First-principles data

Task: estimate the DFT-HSE06 result for HfRuGe [Ima2] (remark: doubtful: it includes the strain energy of another functional's geometry).
Answer: structural energy difference relative to the P-62m form -21.10 meV/atom

Task: estimate the RPA@r²SCAN result for Cu5Hg [Amm2, No. 38].
Answer: structural energy difference relative to the P-62m form 19.51 meV/atom

Q: What does WC give for SnAuSc [P-6m2, No. 187] (remark: doubtful: it includes the strain energy of another functional's geometry)?
A: The structural energy difference relative to the P-62m form is -12.26 meV/atom.